Relaxed structures from a DFT study of Fe on In's site at the In core of the 90° Shockley partial in InP (F-43m)

They can include metastable forms and reference structures, such as a clean host or a free molecule. Learned potentials proposed many of the starting structures, and made any amorphous part.

The defect in the dipole's cell (FeIn287P288, net moment 3 μB), relaxed in r2SCAN:
576
Lattice="20.4103 -20.5032 0.021 22.9027 20.5032 -0.0398 0 0 16.707" pbc="T T T"
P 11.419 -10.67 0.022
P 21.136 -7.263 0.006
P 28.303 -7.265 0.004
In 8.963 -6.358 0.015
In 23.546 -6.401 0.003
In 30.702 -6.43 0.026
P 30.782 -3.862 0.012
P 37.698 -3.926 -0.001
P 8.874 -3.802 0.014
P 23.69 -3.838 0
In 3.978 -2.975 0.003
In 18.915 -2.98 -0.003
In 26.096 -2.961 -0.008
P 3.605 -0.429 0.014
In 8.276 0.431 0.021
P 36.884 2.937 -0.009
P 22.059 2.987 -0.01
In 17.365 3.904 0.003
In 24.477 3.863 -0.012
P 17.44 6.447 0.011
P 24.596 6.419 -0.005
P 31.884 6.359 0.039
In 12.656 7.26 -0.017
In 19.83 7.285 -0.001
In 27.017 7.266 0
In 34.308 7.251 -0.007
P 12.649 9.801 -0.008
P 19.843 9.836 0.006
P 27.055 9.828 -0.006
In 15.044 10.63 0.035
In 22.238 10.697 -0.008
In 29.475 10.688 0.006
P 22.19 13.255 -0.015
P 29.45 13.252 -0.015
In 17.395 14.028 -0.003
In 24.595 14.109 -0.022
In 19.645 17.495 -0.034
In 31.865 3.78 0.113
P 15.009 13.18 0.09
In 14.535 0.596 0.213
In 33.185 -3.085 0.29
P 33.935 -0.613 0.903
In 12.039 0.596 1.449
P 36.01 -0.626 1.742
P 12.749 -3.71 1.921
In 12.673 -6.288 2.025
P 30.042 -0.496 2.009
In 25.368 0.445 1.993
In 40.872 0.45 2.026
P 11.42 3.042 2.009
In 6.757 3.903 2.033
In 9.068 7.283 2.031
In 23.234 17.515 2.045
P 22.873 20.064 2.02
P 17.636 -17.505 2.084
In 20.05 -16.649 2.085
P 19.92 -14.094 2.089
P 27.085 -14.055 2.067
In 15.034 -13.262 2.096
In 22.328 -13.243 2.086
P 15.036 -10.682 2.09
P 22.288 -10.685 2.088
P 29.449 -10.677 2.079
In 31.859 -9.894 2.093
In 10.217 -9.763 2.114
In 17.465 -9.819 2.094
In 24.689 -9.826 2.086
P 31.845 -7.356 2.096
P 17.513 -7.252 2.098
P 24.72 -7.269 2.089
P 10.235 -7.177 2.101
In 19.94 -6.401 2.094
In 27.118 -6.421 2.087
P 27.222 -3.862 2.08
P 5.233 -3.814 2.103
P 20.089 -3.839 2.097
In 36.517 -3.139 2.103
In 22.514 -2.968 2.083
In 29.619 -3.038 2.096
In 7.658 -2.912 2.133
In 15.273 -2.928 2.061
P 15.902 -0.443 2.125
P 22.923 -0.425 2.056
In 4.816 0.432 2.109
In 18.27 0.427 2.113
P 4.398 2.974 2.066
P 18.502 2.984 2.087
P 25.7 2.992 2.064
In 35.549 3.72 2.079
In 28.156 3.823 2.074
In 13.782 3.939 2.051
In 20.893 3.854 2.087
P 35.511 6.317 2.068
P 21.004 6.412 2.089
P 28.241 6.391 2.082
P 13.84 6.476 2.087
In 30.675 7.239 2.131
In 16.243 7.265 2.098
In 23.403 7.281 2.086
P 16.247 9.812 2.119
P 23.438 9.841 2.083
P 30.707 9.82 2.095
In 18.637 10.665 2.096
In 25.849 10.7 2.081
P 18.59 13.218 2.095
P 25.817 13.262 2.071
In 20.976 14.089 2.076
In 28.234 14.129 2.075
P 20.846 16.646 2.056
In 34.227 -6.537 2.225
P 7.271 -0.371 2.215
P 33.034 2.884 2.251
P 34.168 -3.997 2.412
In 32.348 0.417 2.65
P 12.312 -0.422 3.835
P 39.586 -0.432 4.049
In 28.816 0.427 4.042
In 37.101 0.429 3.99
P 13.859 -7.18 4.148
In 11.644 -2.885 4.085
P 3.555 -0.446 4.149
P 26.427 -0.437 4.136
In 1.15 0.433 4.139
P 14.921 2.974 4.124
P 36.859 2.972 4.147
P 7.875 3.109 4.139
In 39.301 3.842 4.127
In 10.266 3.944 4.103
P 10.257 6.486 4.121
P 24.444 16.65 4.139
In 19.645 17.529 4.132
P 21.233 -17.52 4.177
In 23.633 -16.661 4.178
P 16.282 -14.1 4.179
P 23.51 -14.107 4.177
In 18.705 -13.245 4.178
In 25.904 -13.249 4.173
P 11.422 -10.681 4.193
P 18.678 -10.683 4.179
P 25.855 -10.698 4.177
In 28.251 -9.868 4.17
In 13.835 -9.764 4.171
In 21.094 -9.83 4.178
P 21.136 -7.27 4.179
P 28.248 -7.326 4.177
In 30.66 -6.59 4.19
In 16.309 -6.363 4.185
In 23.543 -6.406 4.176
In 9.033 -6.239 4.191
P 30.64 -4.066 4.168
P 37.709 -3.899 4.204
P 16.427 -3.8 4.194
P 23.678 -3.847 4.172
P 9.069 -3.635 4.193
In 3.946 -2.99 4.179
In 18.892 -2.964 4.183
In 26.084 -2.986 4.166
P 19.349 -0.432 4.245
In 14.703 0.403 4.194
In 21.778 0.436 4.184
P 29.35 2.946 4.186
P 22.081 2.987 4.17
In 17.308 3.832 4.167
In 24.498 3.856 4.158
P 17.407 6.391 4.184
P 24.614 6.419 4.167
P 31.879 6.35 4.243
In 34.311 7.236 4.163
In 12.654 7.292 4.171
In 19.801 7.25 4.176
In 27.033 7.28 4.167
P 12.642 9.832 4.178
P 19.829 9.807 4.179
P 27.08 9.849 4.165
In 15.051 10.617 4.214
In 22.224 10.678 4.172
In 29.503 10.731 4.174
P 22.178 13.236 4.163
P 29.512 13.312 4.157
In 17.397 14.047 4.189
In 24.58 14.094 4.156
In 31.847 3.771 4.333
P 15.029 13.158 4.267
In 8.361 0.591 4.357
In 32.926 -3.122 4.491
P 32.248 -0.633 5.13
In 10.842 0.598 5.619
P 30.168 -0.63 5.951
P 36.129 -0.499 6.133
In 40.838 0.435 6.146
In 29.58 -3.126 6.242
P 11.431 3.041 6.166
In 13.819 3.86 6.223
In 28.12 3.853 6.248
P 13.835 6.417 6.241
In 9.065 7.285 6.218
P 25.804 13.24 6.242
In 20.976 14.096 6.248
In 28.219 14.102 6.238
P 20.84 16.656 6.224
In 23.229 17.525 6.224
P 22.873 20.077 6.191
P 17.611 -17.515 6.261
In 20.032 -16.661 6.267
P 19.91 -14.104 6.27
P 27.085 -14.066 6.275
In 22.32 -13.254 6.271
In 15.075 -13.216 6.268
P 22.28 -10.694 6.27
P 29.45 -10.673 6.262
P 15.051 -10.648 6.259
In 31.854 -9.873 6.29
In 10.218 -9.77 6.279
In 17.48 -9.809 6.266
In 24.681 -9.836 6.267
P 24.707 -7.28 6.268
P 31.845 -7.332 6.301
P 10.232 -7.184 6.275
P 17.524 -7.248 6.264
In 27.108 -6.453 6.271
In 19.949 -6.4 6.268
In 12.671 -6.301 6.263
P 27.187 -3.897 6.266
P 5.205 -3.849 6.258
P 20.094 -3.843 6.266
P 12.739 -3.719 6.268
In 22.518 -2.976 6.265
In 36.51 -3.047 6.276
In 7.618 -2.928 6.255
In 15.241 -2.913 6.305
P 6.992 -0.441 6.287
P 22.922 -0.434 6.283
In 4.629 0.422 6.281
In 18.098 0.433 6.317
In 25.335 0.458 6.257
P 4.384 2.979 6.252
P 18.477 2.977 6.261
P 25.679 3.002 6.26
In 20.882 3.839 6.254
In 35.643 3.845 6.277
In 6.756 3.887 6.253
P 20.997 6.4 6.262
P 28.229 6.413 6.265
P 35.56 6.404 6.252
In 16.229 7.247 6.273
In 23.399 7.266 6.254
In 30.661 7.264 6.307
P 16.242 9.797 6.3
P 23.433 9.826 6.257
P 30.701 9.836 6.27
In 18.635 10.649 6.268
In 25.844 10.681 6.252
P 18.596 13.202 6.267
In 34.238 -6.526 6.37
P 15.637 -0.375 6.425
P 33.221 2.941 6.431
P 34.193 -3.982 6.486
In 33.847 0.465 6.819
P 10.559 -0.451 7.97
In 29.118 0.435 8.195
In 37.368 0.404 8.168
P 13.884 -7.214 8.34
In 26.096 -2.962 8.347
In 11.273 -2.906 8.259
P 39.757 -0.451 8.277
P 26.63 -0.433 8.266
P 36.884 2.937 8.346
P 7.941 2.969 8.307
P 29.387 2.976 8.313
P 14.994 3.102 8.337
In 10.287 3.912 8.255
In 24.472 3.86 8.347
In 39.299 3.855 8.323
P 10.254 6.455 8.297
In 12.656 7.257 8.325
In 34.309 7.25 8.345
P 12.649 9.799 8.34
P 27.051 9.823 8.348
In 22.236 10.693 8.345
P 29.441 13.242 8.335
P 22.186 13.252 8.338
In 24.591 14.105 8.33
P 24.461 16.663 8.311
In 19.645 17.495 8.321
P 21.235 -17.522 8.358
In 23.637 -16.664 8.366
P 16.283 -14.089 8.36
P 23.521 -14.104 8.361
In 18.706 -13.237 8.36
In 25.91 -13.219 8.361
P 11.419 -10.67 8.373
P 18.676 -10.676 8.359
P 25.879 -10.666 8.358
In 13.841 -9.787 8.357
In 21.092 -9.824 8.357
In 28.281 -9.827 8.355
P 21.136 -7.263 8.359
P 28.304 -7.27 8.36
In 8.952 -6.372 8.365
In 16.327 -6.385 8.359
In 23.546 -6.401 8.358
In 30.702 -6.432 8.38
P 30.782 -3.864 8.365
P 37.698 -3.926 8.353
P 8.856 -3.819 8.358
P 16.466 -3.829 8.364
P 23.69 -3.839 8.354
In 3.97 -2.978 8.353
In 18.913 -2.981 8.362
P 3.57 -0.436 8.425
P 19.295 -0.441 8.388
In 1.137 0.427 8.358
In 8.185 0.392 8.357
In 21.715 0.438 8.352
P 22.052 2.985 8.354
In 17.368 3.898 8.354
P 17.438 6.443 8.361
P 24.592 6.416 8.351
P 31.883 6.358 8.392
In 19.828 7.281 8.352
In 27.013 7.262 8.355
P 19.841 9.833 8.359
In 15.043 10.63 8.388
In 29.471 10.68 8.36
P 15.008 13.18 8.443
In 17.395 14.028 8.351
In 31.866 3.779 8.466
In 33.186 -3.086 8.643
In 14.516 0.594 8.554
P 33.936 -0.614 9.255
In 11.996 0.629 9.749
P 36.01 -0.627 10.095
P 12.721 -3.68 10.318
In 25.369 0.444 10.349
P 11.427 3.072 10.341
P 17.634 -17.505 10.441
In 20.048 -16.648 10.446
P 19.919 -14.095 10.445
P 27.103 -14.092 10.433
In 22.326 -13.243 10.444
P 15.036 -10.684 10.447
P 22.288 -10.686 10.443
P 29.454 -10.694 10.438
In 31.86 -9.9 10.445
In 17.464 -9.822 10.449
In 24.689 -9.826 10.445
P 31.845 -7.361 10.449
P 24.721 -7.27 10.443
In 19.942 -6.405 10.449
In 27.12 -6.424 10.442
In 12.663 -6.269 10.398
P 27.225 -3.865 10.432
In 22.516 -2.971 10.439
In 29.621 -3.04 10.449
In 15.251 -2.919 10.43
P 30.047 -0.498 10.361
P 22.924 -0.429 10.419
In 40.863 0.45 10.391
P 4.426 2.97 10.427
P 25.699 2.99 10.42
In 35.548 3.721 10.433
In 20.871 3.845 10.447
In 28.155 3.822 10.428
In 6.805 3.858 10.396
In 13.786 3.964 10.392
P 35.509 6.317 10.421
P 20.993 6.404 10.444
P 28.239 6.389 10.436
P 13.84 6.494 10.435
In 9.081 7.263 10.399
In 16.246 7.269 10.449
In 23.394 7.275 10.441
P 23.433 9.836 10.437
P 30.706 9.817 10.449
In 18.638 10.665 10.449
In 25.844 10.695 10.435
P 18.589 13.218 10.449
P 25.813 13.257 10.423
In 20.976 14.088 10.43
In 28.23 14.123 10.425
P 20.845 16.645 10.411
In 23.234 17.512 10.401
P 22.86 20.059 10.399
In 15.032 -13.264 10.45
In 10.217 -9.767 10.466
P 17.515 -7.255 10.456
P 10.232 -7.183 10.451
P 5.226 -3.819 10.451
P 20.091 -3.844 10.456
In 36.517 -3.141 10.457
In 7.65 -2.924 10.48
In 4.844 0.427 10.492
In 18.169 0.423 10.507
P 18.473 2.976 10.453
In 30.674 7.237 10.485
P 16.247 9.815 10.471
In 34.226 -6.539 10.579
P 7.323 -0.377 10.617
P 15.761 -0.413 10.563
P 33.034 2.884 10.604
P 34.167 -3.999 10.765
In 32.351 0.416 11.003
P 11.893 -0.286 12.217
In 37.094 0.428 12.345
P 39.576 -0.435 12.408
In 28.823 0.427 12.393
P 21.248 -17.518 12.53
In 23.651 -16.662 12.531
P 16.279 -14.103 12.532
P 23.516 -14.109 12.531
In 25.914 -13.26 12.526
In 18.702 -13.246 12.531
P 11.421 -10.681 12.547
P 18.678 -10.686 12.531
P 25.859 -10.707 12.529
In 28.254 -9.875 12.525
In 13.832 -9.763 12.525
In 21.093 -9.832 12.531
P 21.139 -7.273 12.531
P 28.249 -7.332 12.531
P 13.858 -7.178 12.505
In 30.661 -6.593 12.544
In 16.309 -6.362 12.539
In 23.544 -6.406 12.528
In 9.021 -6.27 12.543
P 30.641 -4.069 12.522
P 16.421 -3.801 12.548
P 23.683 -3.849 12.524
P 9.032 -3.677 12.543
In 3.953 -2.995 12.534
In 18.887 -2.97 12.538
In 26.087 -2.988 12.518
In 11.548 -2.831 12.459
P 3.575 -0.45 12.52
P 26.436 -0.44 12.486
In 1.165 0.435 12.5
In 21.758 0.434 12.534
P 29.353 2.946 12.538
P 7.964 3.049 12.5
P 14.868 3 12.491
P 22.071 2.983 12.524
P 36.856 2.971 12.502
In 17.274 3.826 12.531
In 39.297 3.84 12.482
In 10.343 3.906 12.5
In 24.49 3.853 12.511
P 17.394 6.387 12.539
P 24.608 6.415 12.52
P 10.277 6.455 12.488
In 19.791 7.245 12.531
In 34.31 7.236 12.516
In 12.661 7.295 12.532
In 27.028 7.275 12.521
P 12.643 9.834 12.532
P 19.826 9.803 12.533
P 27.074 9.843 12.518
In 22.221 10.676 12.526
In 29.496 10.722 12.528
P 22.178 13.235 12.517
P 29.499 13.3 12.51
In 17.397 14.046 12.544
In 24.581 14.093 12.51
P 24.449 16.649 12.493
In 19.644 17.528 12.486
P 37.708 -3.901 12.558
P 19.323 -0.435 12.597
In 14.433 0.461 12.591
P 31.879 6.35 12.597
In 15.053 10.617 12.569
P 15.029 13.157 12.621
In 8.601 0.555 12.718
In 31.848 3.771 12.687
In 32.926 -3.123 12.844
P 32.25 -0.634 13.483
Fe 11.053 0.607 14.14
P 30.17 -0.631 14.305
P 36.126 -0.5 14.489
In 40.836 0.435 14.497
P 22.871 20.075 14.538
P 17.612 -17.515 14.612
In 20.034 -16.662 14.615
P 19.908 -14.104 14.621
P 27.102 -14.087 14.618
In 22.318 -13.253 14.619
In 15.074 -13.219 14.62
P 15.052 -10.652 14.608
P 22.28 -10.694 14.621
P 29.454 -10.682 14.615
In 31.856 -9.874 14.646
In 10.218 -9.77 14.636
In 17.48 -9.812 14.618
In 24.68 -9.834 14.613
P 17.528 -7.254 14.612
P 24.707 -7.279 14.619
P 10.232 -7.185 14.631
In 27.108 -6.451 14.621
In 19.952 -6.404 14.618
In 12.663 -6.281 14.607
P 27.189 -3.897 14.619
P 5.217 -3.838 14.616
P 20.099 -3.849 14.614
P 12.717 -3.695 14.599
In 29.582 -3.126 14.595
In 22.522 -2.979 14.614
In 36.509 -3.048 14.63
In 7.637 -2.936 14.616
In 15.22 -2.902 14.647
P 7.14 -0.419 14.617
P 22.934 -0.439 14.616
In 4.734 0.431 14.599
In 18.044 0.433 14.648
In 25.342 0.458 14.601
P 11.41 2.894 14.56
P 4.419 2.981 14.596
P 18.461 2.974 14.614
P 25.681 3.002 14.609
In 20.87 3.836 14.606
In 35.641 3.844 14.632
In 6.804 3.861 14.601
In 13.752 3.853 14.607
In 28.122 3.853 14.599
P 13.824 6.412 14.606
P 20.993 6.398 14.615
P 28.23 6.413 14.617
P 35.559 6.404 14.607
In 16.22 7.24 14.632
In 9.08 7.274 14.575
In 23.396 7.266 14.607
P 23.434 9.827 14.611
P 30.701 9.837 14.623
In 18.632 10.647 14.622
In 25.845 10.684 14.607
P 18.596 13.2 14.621
P 25.81 13.246 14.597
In 20.976 14.095 14.602
In 28.226 14.108 14.595
P 20.842 16.655 14.578
In 23.232 17.524 14.577
P 31.845 -7.333 14.656
In 34.237 -6.528 14.724
P 15.562 -0.356 14.74
In 30.662 7.264 14.661
P 16.24 9.792 14.655
P 34.192 -3.983 14.841
P 33.22 2.941 14.785
In 33.845 0.465 15.175
P 10.644 -0.38 16.265
In 29.118 0.436 16.548
In 37.367 0.405 16.521
In 11.28 -2.852 16.601
P 39.756 -0.451 16.628
P 26.63 -0.431 16.617
In 10.308 3.899 16.61
P 21.24 -17.522 16.701
In 23.64 -16.663 16.702
P 16.284 -14.09 16.713
P 23.522 -14.103 16.704
In 18.706 -13.237 16.712
In 25.908 -13.213 16.689
P 18.676 -10.676 16.711
P 25.878 -10.661 16.701
In 13.842 -9.791 16.702
In 21.092 -9.824 16.71
In 28.28 -9.821 16.7
P 13.888 -7.219 16.672
In 16.329 -6.386 16.701
P 16.469 -3.831 16.691
P 19.321 -0.443 16.682
In 1.162 0.428 16.683
In 21.734 0.439 16.678
P 7.944 2.99 16.69
P 29.387 2.976 16.666
P 14.994 3.109 16.693
In 39.3 3.854 16.674
P 10.259 6.446 16.66
P 24.467 16.667 16.666
